Calculated properties

When a V$_{3}$Si/InP(110) Schottky contact is calculated with DFT (r2SCAN), the interface energy is 0.417 J/m².
We ran DFT (r2SCAN) on a Sc$_{3}$Si$_{5}$/Ge(110) Schottky contact and found that its interface energy is 0.0871 J/m².
We ran DFT (r2SCAN) on a Cr/Cd$_{2}$SeTe(110) Schottky contact and found that its interface energy is 1.56 J/m².
When a Ta/CdSe(10-10) Schottky contact is calculated with DFT (r2SCAN), the interface energy is 0.294 J/m².